DFT results

1. normal-density amorphous SiO2 generated by bond switching, one Ne atom, at one cell's bottleneck, in a ring of 7 Si and 7 O atoms, centred 2.39 Å from the nearest atom of the undisturbed glass, closest contact Ne to O 2.49 Å: PBE0-D3(BJ) on r2SCAN+rVV10 geometries (remark: the same calculation in r2SCAN+rVV10 missed its lab check on average over such films; the glass is a bond-switching model; the top is approximate, as no saddle converged) bottleneck energy of the easiest permeation path through the glass, relative to the permeant in vacuum 0.26 eV, activation energy for diffusion, from the most stable site to the top of the easiest path through the glass 0.32 eV